DFT results

cubic Mg4SSe3 (space group Pm-3m), uniaxial strain ε = -1% along [001] by DFT (LDA) => cell volume per atom 18.9 A^3/atom
AgAl (space group Cmcm) by DFT-HSE06 => electronic DOS in a window of about ±0.2 eV centered on the Fermi energy 0.213 states/eV per atom
triclinic AlInCu2OSe3 (space group P1) by DFT-r2SCAN => wavenumber of the lowest-lying optical phonon at the Brillouin zone centre (negative if imaginary) 47.63 cm⁻¹
monoclinic PdRb2F2IBr (space group Pm) by SevenNet-0 (machine-learned potential) => cell volume per atom 30.5 A^3/atom
B20 CoSi (space group P213), +3% uniaxial strain along [111] by WC => cell volume per atom 10.8 A^3/atom
monoclinic Re3Ta (space group P2/m) by DFT (LDA) => computed energy gap 0.00 eV
Ru2Rh (space group C2/c) by DFT-PBEsol => electron-phonon coupling parameter 0.379, electronic mean free path ℓ at 300 K 7.666 nm
orthorhombic Cd3MgS3Te (space group Pmn21) by DFT-r2SCAN => wavenumber of the lowest-lying optical phonon at the Brillouin zone centre (negative if imaginary) 35.78 cm⁻¹
orthorhombic AuNb (space group Cmme) by RPA@r2SCAN => enthalpy of formation -0.12 eV per atom
hexagonal Fr3OI (space group P63/mmc) by PET-MAD-S 1.6+D3(BJ) (machine-learned potential) => B0 10 GPa
cubic InPt4Y (space group F-43m) by DFT-HSE06 => ν_VRH 0.344, polycrystalline longitudinal elastic wave velocity vl 4.169 km/s, polycrystalline transverse sound velocity 2.033 km/s, ΘD (elastic) 259.0 K
tetragonal Ir2NbTaLa (space group I-4m2) by DFT-HSE06 => enthalpy of formation -0.70 eV per atom